crystal, symmetry, theory, bulk modulus B [GPa]
Mg-Hf-Zn-Sn compound MgHfZnSn, "Pmmm, No. 47", r²SCAN, 88
NdTe3, Cmcm, r2SCAN+rVV10, 45
zirconium cobalt phosphide ZrCoP, "Pnma, No. 62", r²SCAN, 206
Ta-Nb compound TaNb₂, "I4/mmm, No. 139", r²SCAN, 185
zirconium nitride Zr₃N, "R3̄c, No. 167", r²SCAN, 140
potassium lithium bismuth oxide KLi₆BiO₆, "R3̄m, No. 166", r²SCAN, 90
inverse spinel In₂NiS₄, "Imma, No. 74", r²SCAN, 82
LiB₅O₉H₂, "P2₁/c, No. 14", r²SCAN, 30
Ti-Pt-Al compound Ti₂Pt₉Al, "P4/mmm, No. 123", r²SCAN, 254
platinum indium selenide Pt₂InSe₃, "P3̄m1, No. 164", r²SCAN, 52
SnCo₂La₂GeC, "Cm, No. 8", r²SCAN, 85
C₄H₈Br₂O₂Zn, "P2₁/c, No. 14", r2SCAN+rVV10, 14
C₁₅H₁₆N₂, "P1̄, No. 2", r2SCAN+rVV10, 12
titanium zinc nitride Ti₂ZnN, "Cmcm, No. 63", r²SCAN, 165
barium palladium tin boride Ba₂Pd₆SnB, "R3̄m, No. 166", r²SCAN, 89
LaNi3PtB, P6/mmm, r²SCAN, 167